{"compound": "AgCu2PTe4", "space_group": "I-42m, #121", "method": "MACE-MPA-0 (machine-learned potential)", "incompressibility [GPa]": 46}
{"compound": "Cd3Hg3S2Te4", "space_group": "P3m1", "method": "PET-OMat-S (machine-learned potential)", "cell volume per atom [Å³/atom]": 33.2}